Task: estimate the r2SCAN result for the complex formed by a Si vacancy and interstitial O in RuSi (Pm-3m, No. 221).
Answer: defect relaxation volume (216-site supercell) 2.8 Å3, d_min(defect–Si) 1.64 Å, distance from the O defect atom to the center of the vacant site 1.59 Å and Bader charge on the O point-defect atom -1.44 e